First-principles data

Formula & System & Method & Average QTAIM atomic charge of N [e] \\
\hline
wz-AlN:In,Lu with 4.17% In and 4.17% Lu as percentages of all cation sites & stress-free, one quasi-random Al44In2Lu2N48 cell & r2SCAN+rVV10 & -2.44 \\